Simulation summary

crystal	space group	case	method	result
monoclinic Ni<sub>3</sub>Ca<sub>4</sub>C<sub>5</sub>(001) surface	C2/m, No. 12	top layer Ca, then C	r2SCAN	azimuthally averaged tensile surface stress -0.1 N/m
orthorhombic NbK<sub>3</sub>S<sub>4</sub>(011) surface	Pnma, No. 62	top layer S, then KS, from the bulk band edges	r²SCAN+rVV10	E<sub>vac</sub> − E<sub>CBM</sub> 2.92 eV
Rb2Hg2SnTe4	C2/m	Ba on Rb's site	HSE06	charge-state transition level (+/0) referenced to the VBM 0.75 eV; charge-state transition level (+/0) under the CBM 0.00 eV
cubic Bi<sub>3</sub>Ba<sub>4</sub>(211) surface	I-43d, No. 220	top layer half a plane of Ba, then Ba and Bi	r²SCAN+rVV10	γ<sub>avg</sub> 0.62 J/m²; mean tensile surface stress τ (in-plane average) 0.3 N/m